We ran DFT-r2SCAN on Nb₅Pb₃ [Cmmm] and found that its DOS near EF (about ±0.2 eV) is 0.649 states/eV per atom.

We ran GW (G0W0@HSE06) on RbTlIn₂Cl₄ [P2/m] and found that its theoretical direct gap Eg,dir is 3.777 eV.

When Rb₂K₂Na₄Se₃S [I4mm] is calculated with SevenNet-0 (machine-learned potential), the heat of formation is -1.10 eV atom⁻¹.

When Mg₂LaNbO₆ [R3] is calculated with r²SCAN+D3(BJ), the hole conductivity effective mass (directional harmonic mean) is 1.690 m0.

When MgCdSSe [Pmc21] is calculated with r²SCAN+D3(BJ) (remark: without LO-TO splitting), the highest-frequency Γ mode without LO–TO splitting is 354 cm⁻¹.

We ran DFT-r2SCAN on Ti₂Sn₂O₇ [C2/m] and found that its transverse wave speed cT in a polycrystalline solid is 3.071 km s⁻¹ and its Debye temperature from elastic constants is 421.2 K.

When beta-beryllia (-0.5% strain applied along the [001] axis) is calculated with DFT-HSE06, the theoretical direct gap Eg,dir is 9.163 eV. In experiments on unstrained BeO (P63mc), the band gap is 10.59 eV (ground-state structure, not zinc-blende).

When RuAsTe [P2₁/c] is calculated with DFT-PBEsol, the theoretical direct gap Eg,dir is 0.631 eV.

When SrAgO₂ [C2/m] is calculated with r²SCAN+D3(BJ) (remark: doubtful), the average ε∞ is 9.363 and the orientationally averaged refractive index in the long-wavelength limit is 3.060.

We ran DFT (LDA) on Mg2Ga2Se5 [P-3m1] and found that its volume per atom is 22.8 Å^3/atom.

We ran HSE06+D3(BJ) on indium bismuthide [P4/nmm] and found that its theoretical bandgap energy is 0.00 eV.

We ran SevenNet-0 (machine-learned potential) on Pb5SeTe4 [R-3m] and found that its bulk modulus B0 is 39 GPa.

When lithium orthothiophosphate [P-43m] is calculated with DFT-HSE06, the volume per atom is 19.6 Å^3/atom.

When B₅N₃P₂ [Cm] is calculated with DFT-PBEsol, the heat of formation is -0.55 eV atom⁻¹.

We ran r²SCANh on CuGaBr₄ [C2] and found that its volume per atom is 29.9 Å^3/atom.

We ran DFT-HSE06 on Cd₄ZnSeTe₄ [I-4m2] (under biaxial strain of -0.75% in the (001) plane) (remark: without LO-TO splitting) and found that its highest-frequency Γ mode without LO–TO splitting is 186 cm⁻¹.

When δ′-NbN [P63/mmc] (+1.6% uniaxial strain along [0001]) is calculated with HSE12 (remark: without LO-TO splitting), the highest-frequency Γ mode without LO–TO splitting is 692 cm⁻¹.

When RbLiMgS₂ [I-4m2] (lattice parameters set to KLiMgS₂ values) is calculated with TPSSh, the theoretical bandgap energy is 4.15 eV.

We ran DFT (LDA) on zinc-blende CdSe [F-43m] (+1.5% uniaxial strain along [110]) (remark: without LO-TO splitting) and found that its highest-frequency Γ mode without LO–TO splitting is 177 cm⁻¹. Experimentally, unstrained CdSe (zincblende, F-43m) has a zone-centre TO phonon of 169 cm⁻¹ (300 K).

When Ba₂Fe₂Rh₂SbAs₃ [C2] is calculated with r²SCAN+rVV10, the DOS near EF (about ±0.2 eV) is 0.497 states/eV per atom.

We ran r²SCAN+D4 on Al₃Ga₅C₂O₈ [P1] and found that its conduction-band effective mass is 0.34 m0.

We ran MACE-MPA-0 (machine-learned potential) on Mo₂RuNi [Pmm2] and found that its volume per atom is 14.0 Å^3/atom.

We ran optB88-vdW on CdHgVO₄ [Cm] and found that its max. atomic spin moment ms is 0.963 μ_B.

When Zn₃Se₂Te [Imm2] (under biaxial strain of -1.5% in the (001) plane) is calculated with SevenNet-l3i5+D3(BJ) (machine-learned potential), the volume per atom is 24.2 Å^3/atom.